First-principles data

Task: estimate the r2SCAN meta-GGA result for Fe<sub>2</sub>PtPdNi<sub>2</sub> [#123].
Answer: N(E) within ~0.2 eV of E<sub>F</sub> 0.927 states/eV per atom, spin polarisation near the Fermi level -65.34 % and largest single-site spin moment (m<sub>max</sub>) 3.177 Bohr magnetons

Task: estimate the HSE06 hybrid DFT result for the (110) surface of Pd3CuGa2 [P4/mmm] (8.8 Å film).
Answer: N(E) within ~0.2 eV of E<sub>F</sub> 0.295 states/eV per atom